Crystal; Theory; C-C distance in the transition state (breaking bond) [Å]; Magnitude of the transition state's imaginary frequency (rigid slab) [cm-1]; Net Bader charge on the adsorbate in the transition state [e]; Zero-point correction to the forward barrier [eV]
elementary step CHCC* + * → CHC* + C* on Ru(10-11); rev-vdW-DF2; 1.82; 438; -1.24; -0.06
elementary step CCHCCHC* + * → CHCCHC* + C* on Rh(111); rev-vdW-DF2; 2.06; 449; -0.82; -0.07